DFT results

At the r2SCAN ΔSCF level, a hydroxyl's O at interstitial H (charge +1) in amorphous InGaZnO_x (In/Ga/Zn molar ratio 1/3/2) (remark: a learned potential made the glass; without the cell's charged background, about 0.2 eV higher per unit of positive charge; some sites include a lasting rearrangement of the glass) shows a core-level O 1s binding-energy shift (relative to its element's mean in the defect-free film, mean over 35 sites) of 1.43 eV, a core-level O 1s binding-energy shift (relative to its element's mean in the defect-free film, lowest of 35 sites) of 0.58 eV, a core-level O 1s binding-energy shift (relative to its element's mean in the defect-free film, highest of 35 sites) of 2.30 eV, a core-level O 1s binding-energy shift (relative to its element's mean in the defect-free film, mean over the 3 sites where it's bonded to 2 Ga) of 1.82 eV, a core-level O 1s binding-energy shift (relative to its element's mean in the defect-free film, mean over the 5 sites where it's bonded to 1 Ga and 1 Zn) of 1.38 eV and a core-level O 1s binding-energy shift (relative to its element's mean in the defect-free film, mean over the 3 sites where it's bonded to 1 Ga and 2 Zn) of 1.81 eV.
According to HSE06 ΔSCF on r2SCAN geometries, a H interstitial next to a Hf dopant on a Zr site (H(i)–Hf(Zr)) in monoclinic ZrO2 [P21/c, no. 14] (charge +1, atom: O with 1 H at 0.98 Å, 1 Hf at 2.18 Å, 2 Zr at 2.22 to 2.31 Å and 1 O at 2.60 Å, 1.0 Å from the defect) (remark: such values missed their lab check) has a core-level O 1s binding-energy shift (relative to the same site in the perfect crystal) of 2.50 eV and a core-level O 1s binding-energy shift (relative to the mean over O's sites in the perfect crystal) of 2.25 eV.
According to r2SCAN with a full core hole, an O atom (neighbours Zn at 1.92 Å (which has 4 O), Zn at 2.04 Å (4 O), Ga at 2.08 Å (4 O), In at 2.12 Å (5 O); 2.49 Å from the defect) at an O vacancy (charge 0; the missing O was bonded to 2 Ga and 2 Zn; nearest metals Ga at 1.5 Å, Ga at 1.6 Å, Zn at 2.5 Å, Zn at 2.8 Å and Zn at 3.3 Å) in amorphous InGaZnO_x (In/Ga/Zn molar ratio 1/1/4) (remark: such values missed their lab check; a learned potential made the glass; includes a lasting rearrangement of the glass) has a shift of the onset of the O K-edge absorption (relative to the same atom without the defect) of -0.23 eV and a shift of the centroid of the O K-edge absorption (relative to the same atom without the defect) of -0.11 eV.
At the r2SCAN level, an In atom (with a share of the trapped electrons; neighbours O at 2.05, 2.09 and 2.23 Å; nearest metal Ga at 2.62 Å; 2.1 Å from the defect) at an O vacancy holding one H (charge -1; as H on metal; the missing O was bonded to 2 In, 1 Ga and 1 Zn; nearest metals Ga at 2.1 Å, In at 2.1 Å, Zn at 2.5 Å, In at 2.5 Å and In at 3.6 Å) in amorphous InGaZnO_x (In/Ga/Zn molar ratio 3/2/1) (remark: such values missed their lab check, which had only other elements; a learned potential made the glass; metals trap two of the electrons, and in HSE06 such forms are almost never as stable as charge +1; includes a lasting rearrangement of the glass) shows a quadrupole coupling C_Q of ¹¹⁵In of -414 MHz and a field-gradient asymmetry η of 0.69.
At the r2SCAN level, N on O's site next to a vacancy of Y in cubic Y2O3 [Ia-3] (charge +2, on the Y site with 6 O at 2.25 to 2.33 Å, atom: Y with 5 O at 2.17 to 2.28 Å, 2.4 Å from the defect) shows a Bader charge of Y (ground state) of 2.15 e and a change in the Bader charge of Y (from the perfect crystal) of -0.05 e.
At the RPBE on rescaled r2SCAN geometries (VASP) level, Pd substituting for Sc at the (111) antiphase boundary in cubic Al3Sc [Pm-3m, no. 221] (displacement vector 1/2[1-10], relative to its bulk site) (remark: not checked against measurements; the reference site may not be converged; a lower structure may be missing) shows a site energy (1.2 Å from the fault's middle, beside 11 Al and 1 Sc) of -0.559 eV and a site energy (3.5 Å from the fault's middle, beside 12 Al) of -0.113 eV.
At the harmonic transition-state theory on r2SCAN+rVV10//rev-vdW-DF2 level, the elementary step H2O* → OH* + H* on CH2CHCHCH2-covered Ru(0001) with 2.0 preadsorbed CH2CHCHCH2 per nm² (in-plane cell area 1.02 nm²) (remark: the same calculation in rev-vdW-DF2 missed its lab check on clean surfaces' barriers; any barrier to entering the layer is left out) shows a log10 of the reaction probability per collision from the gas (300 °C, if the layer doesn't block it) of -2.5.
According to HISS, Ge on La's site in hexagonal La2O3 [P-3m1] (net spin 1 μB at charge -2 and 0 μB at charge -3) (remark: one charge is never the lowest (negative U); it has rearranged away from the named sites; such values missed their lab check) has a vertical emission energy if radiative (electron capture at charge -2) of 0.09 eV and a vertical photoionization energy (electron release from charge -3) of 2.04 eV.
According to r2SCAN, an O atom (neighbours Ga at 1.96 Å (which has 5 O), In at 2.22 Å (4 O), In at 2.25 Å (6 O), In at 2.27 Å (5 O); 2.55 Å from the defect) at an O vacancy holding one H (charge -1; as H on metal; the missing O was bonded to 3 In and 1 Ga; nearest metals In at 2.1 Å, In at 2.2 Å, Ga at 2.5 Å, In at 2.7 Å and In at 3.6 Å) in amorphous In-Ga mixed oxide with a molar In-to-Ga ratio of 3:1 (remark: not checked against measurements; a learned potential made the glass; it may ionize in a larger cell; metals trap two of the electrons, and in HSE06 such forms are almost never as stable as charge +1; without the cell's charged background, about 0.2 eV higher per unit of positive charge; with the core hole its sign may differ) has an initial-state O 1s binding-energy shift (relative to its element's mean in the defect-free film) of 0.57 eV and an initial-state O 1s binding-energy shift (relative to the same atom without the defect) of 0.41 eV.
At the HISS level, a Li interstitial next to a Sr dopant on a Hf site (Li(i)–Sr(Hf)) in m-HfO2 (total magnetization (μB): 0 for q = +1, 1 for q = 0) (remark: one charge is never the lowest (negative U); from an extrapolated curve; such values missed their lab check) shows a relaxation energy (charge +1, from the geometry of charge 0) of 3.38 eV.
According to r2SCAN ΔSCF on r2SCAN+rVV10 geometries, a C atom (in C2H6N; bonded to 3 H and N; one of 2 alike) of the adsorbed product of the step Ti(NMe2)4 → Ti(NMe2)3* + NMe2* on bare Ta(110) (coverage 0.81 per nm²) (remark: its lab check passed, but had no case like this; the product may have lower forms) has a core-level C 1s binding energy (from the Fermi level, calibrated to one measured line) of 285.48 eV.
At the rev-vdW-DF2 level, the band of the bend of OH bonded to Hf and Si (mixed with the Si-O stretch of OH bonded to Si; bend of OH bonded to Si; 2 modes per cell) at the reacting site before the step Hf-O-H* + Ti(OMe)4 → Hf-O-Ti(OMe)3* + MeOH (earlier: HfCl4 binds at O-H and loses Cl as HCl, then H2O replaces the grafted group's Cl with OH, releasing HCl (three times)) on SiO2(101) (α-cristobalite, 4.9 single silanols/nm²) (in-plane cell area of 1.6 nm²) (remark: such values missed their lab check in r2SCAN+rVV10) shows a harmonic wavenumber (intensity-weighted mean) of 981 cm-1.